Simulation summary

When a B-for-C substitution (BC) in CMg2NTi4 (P-3m1, No. 164) (1 out of 4) is calculated with PBEsol, the substitution energy is 1.4 eV.
We ran HSE06 on ordered Sn0.5Ge3.5C (I-4m2, No. 119) and found that its density of states within about 0.4 eV of the Fermi level is 0.174 states/eV per atom.
When a Re-for-Fe substitution (ReFe) in FeGa3 (iron trigallide) (P4_2/mnm, No. 136) (1 out of 8) is calculated with PBEsol+DMFT, the largest lasting moment of a d shell in the paramagnet is 0.715 μB and the largest instantaneous moment of a d shell is 1.810 μB.
When a neutral Al vacancy (site 1 of 2) in Y5InAl4 (P4/mmm) (40-atom cell, from the pure elements) is calculated with LDA (remark: doubtful: it includes the strain energy of another functional's geometry), the formation energy is 1.4 eV.
When Hf substituting for Ta (3-fold site) in Ta3AlC2 (P63/mmc) (16.7% Hf) is calculated with r²SCAN, the density of states within about 0.4 eV of the Fermi level is 0.279 states/eV per atom.
When Mo substituting for V in Hf2Nb2VC5 (R3m) (1 in 4) is calculated with SCAN+rVV10, the density of states within about 0.4 eV of the Fermi level is 0.295 states/eV per atom.
When Ni3Se4V (P-43m, No. 215) is calculated with HSE06, the density of states within about 0.4 eV of the Fermi level is 0.729 states/eV per atom.
When Ag4HfW4Zr3 (I4mm, No. 107) is calculated with PET-OMat-S (machine-learned potential), the transverse speed of sound in a polycrystal is 1.906 km/s and the elastic Debye temperature is 241.8 K.
We ran HSE06+D3(BJ) on a two-dimensional crystal of HITeZr (R3m, No. 160) (1L nanosheet) and found that its mean electron effective mass is 1.34 m_e.
We ran HSE06 on Ca6GeSi3Sr2 (Pm, No. 6) and found that its volume is 29 Å³/atom.
When Fe8Mn (I4/mmm, No. 139) is calculated with PET-OMat-S (machine-learned potential), the formation energy is 0.0 eV/atom.
When a neutral Sb monovacancy (VSb) (next to 10 Ti) in Sb5Ti10Zn (C2, No. 5) (32-atom cell, chemical potentials of the pure elements) is calculated with r²SCAN+SOC (remark: doubtful: it includes the strain energy of another functional's geometry), the formation energy is 4.1 eV.
When neutral antisite Ti on the Ge sublattice (TiGe) (next to 5 Ge, 2 Mo and 3 Ti) in Ge6Mo2Ti (C222, No. 21) (36 atoms per supercell) is calculated with HSEsol, the density of states within about 0.4 eV of the Fermi level is 0.279 states/eV per atom.
When Cl substituting for Se (6-fold site) in Bi8Se3 (C2/m) (1 in 9) is calculated with LDA (remark: doubtful: it includes the strain energy of another functional's geometry), the substitution energy is -0.5 eV.
We ran vdW-DF2 on a (10-10) slab of Ga2MgNi2Y (P-3m1, No. 164) (10.8 Å thick film) and found that its density of states within about 0.2 eV of the Fermi level is 0.690 states/eV per atom.
We ran r²SCAN+rVV10 on Cu9In2Ti (R-3m, No. 166) and found that its density of states within about 0.4 eV of the Fermi level is 0.482 states/eV per atom.